Calculated properties

Q: What does DFT-r2SCAN give for the Li2Nd3In4(031) surface in Amm2, #38?
A: The surface energy per unit area is 0.99 J/m2.

Task: estimate the r²SCAN+rVV10 result for the ordered CdTe0.25Se0.75(010) surface in Pmm2, #25.
Answer: surface energy per unit area 0.43 J/m2

Q: What does DFT-r2SCAN give for the TiWP2(10-12) surface in P-3m1, #164?
A: The surface energy per unit area is 1.75 J/m2.

Q: What does DFT-r2SCAN give for the HfPdAs(10-12) surface in P-62m, #189?
A: The surface energy per unit area is 1.09 J/m2.